r2SCAN gives K₂TeF₇ (C2/c) a sizes of spin moments (with spin-orbit coupling, Te) of 0.15 μB.